Simulation summary

SevenNet-0 (machine-learned potential) predicts that the Au_Ge defect (site 4 of 5) in SnGe5SeTe5 (space group #1) (substitution level 1/10) has a substitutional energy of 0.13 eV. r2SCAN predicts that P substituting for S (4-fold site) in NaAsS2 (space group Cc) (1 in 16) has a substitutional energy of 1.75 eV. r2SCAN gives the Zr_Nb defect in NbTa2CN2 (space group #156) (substitution level 1/4) a substitutional energy of 0.28 eV. vdW-DF2 predicts that In substituting for Pb in LaPdPb (space group P31m) (1 in 9) (remark: doubtful: it includes the strain energy of another functional's geometry) has a substitutional energy of -0.19 eV. SOGGA predicts that the Ag_Au defect in AuNiY (space group #14) (substitution level 1/8) (remark: doubtful: it includes the strain energy of another functional's geometry) has a substitutional energy of 0.76 eV. PBEsol gives the Bi_Te defect in SnAg2Se2Te (space group #8) (substitution level 1/6) a substitutional energy of 0.68 eV. r2SCAN predicts that the Co_Ir defect in Rh7Ir (space group #225) (substitution level 1/4) has a substitutional energy of 0.20 eV. LDA predicts that the B_Al defect in ordered In0.375Ga0.375Al0.25P (space group #16) (substitution level 1/4) (remark: doubtful: it includes the strain energy of another functional's geometry) has a substitutional energy of 1.74 eV.